DFT results

Co3Si5P (P-3m1), compare: mixture
functional: DFT-LDA
V_LDA: 12.20 Å^3/atom
E_form calculated within the LDA: -0.601 eV atom⁻¹

PbMg2O4 (P4122), compare: structure
functional: DFT-LDA
V_LDA: 11.88 Å^3/atom
E_form calculated within the LDA: -2.201 eV atom⁻¹